{"compound": "AuScO₂", "space_group": "R3̄m", "method": "B3LYP", "remark": "without LO-TO splitting", "top optical phonon [cm⁻¹]": 653}